* LaYSe4 (C2/m): r2SCAN meta-GGA (remark: doubtful: the cell and its end members may not have kept one structure) mixing energy relative to LaSe₂ and YSe₂ in the C2/m structure 11.43 meV per atom